At the HSE06 level, Al5Ga3P2Sb6 (Pm, #6) (remark: doubtful: it includes the strain energy of another functional's geometry) shows a ΔH_mix relative to Ga4PSb3 (R3m) and Al4PSb3 (R3m) of 8.523 meV/atom.